First-principles data

Compound & Space group & Case & Functional & Remark & Result \\
\hline
GaAlSe3 & C2/m & sheet, 2-layer stack & r2SCAN+D3(BJ) & - & energy of cleavage 0.3 J/m² \\
Zr2BTe & P63/mmc & bromine atom occupying a tellurium lattice site (BrTe), x_Br = 25% & r2SCAN meta-GGA & - & density of electronic states g(E) within roughly 0.4 eV on either side of the Fermi level 0.391 states/eV per atom \\
HfFe4Pt & F-43m & neutral platinum-on-iron antisite (PtFe), simulation box of 24 atoms & HSE06 hybrid DFT & - & density of electronic states g(E) within roughly 0.4 eV on either side of the Fermi level 0.460 states/eV per atom; electron spin polarization in an energy window around E_F -19.13 %; total spin magnetic moment of the cell 42.22 μB; maximum site-projected spin moment 3.104 μB \\
parkerite-type Rh3Bi2Se2 & - & - & r2SCAN+SOC & - & density of electronic states g(E) within roughly 0.4 eV on either side of the Fermi level 0.514 states/eV per atom \\
AsSe2 & C2 & sheet, 2-layer stack & DFT-LDA & doubtful & ionization potential 5.4 eV \\
V2TaNbO8 & Immm & - & PET-OMat-S (machine-learned potential) & - & volume per atom 12 Å³/atom \\
TiMo2S6 & Cm & sheet, 1 monolayer & PET-OMAD-S (machine-learned potential) & doubtful: it includes the strain energy of another functional's geometry & E_f -1.0 eV per atom \\
breyite (CaSiO3) & - & - & DFT-LDA & - & computed maximum gap around the Fermi energy 4.726 eV; computed E_gap (HOMO-LUMO) 4.726 eV \\